Calculated properties

(1 0 0)-oriented Cd(C6H6PO2)Cl·H2O surface in C2/c / r²SCAN+rVV10 / ionization potential: 6.17 eV
(0 1 0)-oriented Ba(BF4)F surface in Pmn2_1 / r²SCAN / ionization potential: 10.55 eV
(1 0 0)-oriented In2GeS4 surface in C2/m / r²SCAN / ionization potential: 5.45 eV
(1 1 0)-oriented chalcopyrite silver indium selenide surface in I-42d / r²SCAN+rVV10 / ionization potential: 5.85 eV
YInSe3 in Cmc21, (010) surface / r²SCAN+rVV10 / ionization potential: 6.61 eV
(1 3 0)-oriented strontium yttrium oxide surface in Cmcm / r²SCAN / ionization potential: 4.27 eV
(0001)-oriented aluminum sulfide surface in R-3c / r²SCAN / ionization potential: 7.31 eV
YAs5O14 in Pnma, (001) surface / r²SCAN / ionization potential: 8.05 eV
(11-20)-oriented Er7FeI12 surface in R-3 / r²SCAN (remark: 4f levels left out) / ionization potential: 4.10 eV
(0 0 1)-oriented AgIn2AsTe2 surface in I-4m2 / r²SCAN+rVV10 / ionization potential: 5.00 eV
Ag2SO3 in P21/c, (102) surface / r²SCAN+rVV10 / ionization potential: 5.95 eV
(1 1 0)-oriented ZrOSe surface in P2_13 / r²SCAN / ionization potential: 6.42 eV